Calculated properties

r²SCAN-D4//ωB97X-D3(BJ) predicts that the gas-phase oxidative-addition pathway from Rh(CH2CHCH2)(CO)2 + Cl2 to Rh(CH2CHCH2)Cl2(CO)2 (remark: the same calculation in ωB97M-V missed its lab check on transition metals' reaction enthalpies) has an enthalpy of reaction at 298 K of -212.9 kJ/mol.
PBE0-D3(BJ)//ωB97X-D3(BJ) predicts that the gas-phase ligand exchange Pt(CH3)2(cod) + Al(N(CH3)2)3 → Pt(N(CH3)2)(CH3)(cod) + Al(N(CH3)2)2(CH3) (cod: 1,5-cyclooctadiene) (remark: not checked against measurements) has an enthalpy of reaction at 298 K of 75.5 kJ/mol.
PBE0-D3(BJ)//ωB97X-D3(BJ) predicts that the protolytic elimination of HF from RhF6 + H2O2 to form Rh(OOH)F5 in the gas phase (remark: the same calculation in ωB97M-V missed its lab check on transition metals' reaction enthalpies; spin-contaminated; a ground state's spin is unsure; a species has a lower, rearranged form) has an enthalpy of reaction at 298 K of -147.5 kJ/mol.
PW6B95-D3(BJ)//ωB97X-D3(BJ) gives the gas-phase ligand exchange InH2(CH3) + AlH3 → InH3 + AlH2(CH3) (remark: not checked against measurements) an enthalpy of reaction at 298 K of -24.1 kJ/mol.
r²SCAN-D4//ωB97X-D3(BJ) predicts that the gas-phase addition RuOF4 + HI → Ru(OH)F4I (remark: not checked against measurements; spin-contaminated) has an enthalpy of reaction at 298 K of -62.0 kJ/mol.
PBE0-D3(BJ)//ωB97X-D3(BJ) gives the gas-phase protolysis Nb(CH3)3Cl2 + HI → Nb(CH3)3ClI + HCl (remark: the same calculation in ωB97M-V missed its lab check on transition metals' reaction enthalpies) an enthalpy of reaction at 298 K of 14.9 kJ/mol.
ωB97M-V//ωB97X-D3(BJ) predicts that the gas-phase ligand exchange Co(tmeda)Cl2 + Zn(C2H5)2 → Co(tmeda)(C2H5)Cl + Zn(C2H5)Cl (tmeda: tetramethylethylenediamine) (remark: not checked against measurements) has an enthalpy of reaction at 298 K of 38.7 kJ/mol, a free enthalpy of reaction ΔrG at 100 °C and 1 bar of 39.2 kJ/mol, a free enthalpy of reaction ΔrG at 200 °C and 1 bar of 39.3 kJ/mol, a free enthalpy of reaction ΔrG at 300 °C and 1 bar of 39.4 kJ/mol and a free enthalpy of reaction ΔrG at 400 °C and 1 bar of 39.4 kJ/mol.
r²SCAN-D4//ωB97X-D3(BJ) predicts that the gas-phase insertion Pt(CH3)2(CO)2 + SiHCl → Pt(SiHClCH3)(CH3)(CO)2 (remark: the same calculation in ωB97M-V missed its lab check on transition metals' reaction enthalpies) has an enthalpy of reaction at 298 K of -299.2 kJ/mol.
PBE0-D3(BJ)//ωB97X-D3(BJ) predicts that the gas-phase ligand exchange B(CH2CH3)(CH3)2 + Zn(C2H5)2 → B(CH2CH3)2(CH3) + Zn(C2H5)(CH3) (remark: not checked against measurements) has an enthalpy of reaction at 298 K of -11.3 kJ/mol.
ωB97M-V//ωB97X-D3(BJ) gives the abstraction NbCl5(g) + GeH3(g) → NbCl4(g) + GeH3Cl(g) (remark: this method missed its lab check on transition metals' reaction enthalpies) an enthalpy of reaction at 298 K of -144.3 kJ/mol, a free enthalpy of reaction ΔrG at 100 °C and 1 bar of -151.4 kJ/mol, a free enthalpy of reaction ΔrG at 200 °C and 1 bar of -152.9 kJ/mol, a free enthalpy of reaction ΔrG at 300 °C and 1 bar of -154.3 kJ/mol and a free enthalpy of reaction ΔrG at 400 °C and 1 bar of -155.6 kJ/mol.
PW6B95-D3(BJ)//ωB97X-D3(BJ) predicts that the gas-phase ligand-exchange reaction MoF5 + AlI3 → MoF4I + AlFI2 (remark: not checked against measurements) has an enthalpy of reaction at 298 K of -44.7 kJ/mol.
r²SCAN-D4//ωB97X-D3(BJ) gives the gas-phase ligand-exchange reaction GaH2(CH3) + AlH3 → GaH3 + AlH2(CH3) (remark: not checked against measurements) an enthalpy of reaction at 298 K of -13.4 kJ/mol.
CCSD(T)//ωB97X-D3(BJ) predicts that the gas-phase ligand exchange Ni(CH2CHCH2)Cp + In(CH3)3 → Ni(CH3)Cp + In(CH2CHCH2)(CH3)2 (remark: not checked against measurements; a large T1 diagnostic) has an enthalpy of reaction at 298 K of 163.3 kJ/mol.
ωB97M-V//ωB97X-D3(BJ) gives the protolytic elimination of H2 from RhH(CO)4 + PH3 to form Rh(PH2)(CO)4 in the gas phase (remark: this method missed its lab check on transition metals' reaction enthalpies) an enthalpy of reaction at 298 K of 9.4 kJ/mol, a free enthalpy of reaction ΔrG at 100 °C and 1 bar of 18.4 kJ/mol, a free enthalpy of reaction ΔrG at 200 °C and 1 bar of 20.7 kJ/mol, a free enthalpy of reaction ΔrG at 300 °C and 1 bar of 22.6 kJ/mol and a free enthalpy of reaction ΔrG at 400 °C and 1 bar of 24.4 kJ/mol.
ωB97M-V//ωB97X-D3(BJ) predicts that the gas-phase protolysis W((CH3)3CN)2(N(CH3)2)2 + CH3OH → W((CH3)3CN)2(N(CH3)2)(CH3O) + HN(CH3)2 (remark: this method missed its lab check on transition metals' reaction enthalpies) has an enthalpy of reaction at 298 K of -25.9 kJ/mol, a free enthalpy of reaction ΔrG at 100 °C and 1 bar of -29.9 kJ/mol, a free enthalpy of reaction ΔrG at 200 °C and 1 bar of -30.8 kJ/mol, a free enthalpy of reaction ΔrG at 300 °C and 1 bar of -31.8 kJ/mol and a free enthalpy of reaction ΔrG at 400 °C and 1 bar of -32.7 kJ/mol.
PW6B95-D3(BJ)//ωB97X-D3(BJ) predicts that the gas-phase silylation Ni(CH2CHCH2)Cp + SiHCl3 → Ni(SiCl3)Cp + CH3CHCH2 (remark: not checked against measurements; a ground state's spin is unsure) has an enthalpy of reaction at 298 K of 33.7 kJ/mol.
PW6B95-D3(BJ)//ωB97X-D3(BJ) gives the gas-phase ligand exchange Ti(CH3)I3 + Al(CH3)3 → Ti(CH3)2I2 + Al(CH3)2I (remark: not checked against measurements) an enthalpy of reaction at 298 K of 10.6 kJ/mol.
PW6B95-D3(BJ)//ωB97X-D3(BJ) predicts that the gas-phase protolytic release of MeCpH from MeCpPtMe3 by CH3SH, leaving Pt(CH3S)(CH3)3 (MeCpH: 1-methylcyclopentadiene) (remark: the same calculation in ωB97M-V missed its lab check on transition metals' reaction enthalpies) has an enthalpy of reaction at 298 K of 80.0 kJ/mol.
PW6B95-D3(BJ)//ωB97X-D3(BJ) gives the protolytic elimination of HCl from ScCl3 + CH3SH to form Sc(CH3S)Cl2 in the gas phase (remark: the same calculation in ωB97M-V missed its lab check on transition metals' reaction enthalpies) an enthalpy of reaction at 298 K of 71.5 kJ/mol.
PW6B95-D3(BJ)//ωB97X-D3(BJ) gives the gas-phase protolysis Nb((CH3)3CN)(N(CH3)2)3 + HI → Nb((CH3)3CN)(N(CH3)2)2I + HN(CH3)2 (remark: the same calculation in ωB97M-V missed its lab check on transition metals' reaction enthalpies) an enthalpy of reaction at 298 K of -102.7 kJ/mol.
PBE0-D3(BJ)//ωB97X-D3(BJ) predicts that the gas-phase ligand-exchange reaction SiH2Br2 + BH3 → SiH3Br + BH2Br (remark: not checked against measurements) has an enthalpy of reaction at 298 K of -4.3 kJ/mol.
r²SCAN-D4//ωB97X-D3(BJ) predicts that the gas-phase silylation Mo(CH2CHCH2)4 + SiH4 → Mo(CH2CHCH2)3(SiH3) + CH3CHCH2 (remark: not checked against measurements) has an enthalpy of reaction at 298 K of 6.6 kJ/mol.
PBE0-D3(BJ)//ωB97X-D3(BJ) gives the gas-phase abstraction SiH(N(CH3)2)3 + Cl → Si(N(CH3)2)3 + HCl an enthalpy of reaction at 298 K of -48.2 kJ/mol.
PBE0-D3(BJ)//ωB97X-D3(BJ) (ωB97X-V for some structures) predicts that the gas-phase ligand exchange Ru(Me-amd)2(CO)2 + SiH2I2 → Ru(Me-amd)I(CO)2 + SiH2IN(C(CH3)(NCH3))(CH3) (Me-amd: N,N'-dimethylacetamidinate) (remark: not checked against measurements) has an enthalpy of reaction at 298 K of -14.4 kJ/mol.